With HSE06, we obtain for Sr substituting for La in LaGe2TaO8 in I-4 (1 in 4) (remark: doubtful: the run may have ended in a false, metastable or unconverged electronic or spin state) a calculated widest DOS gap near the Fermi level E_F of 4.686 eV, a calculated gap between the highest occupied and lowest unoccupied levels of 0.000 eV, a total spin moment m_s of the cell of 0.000 Bohr magnetons and a max. atomic spin moment m_s of 0.027 Bohr magnetons.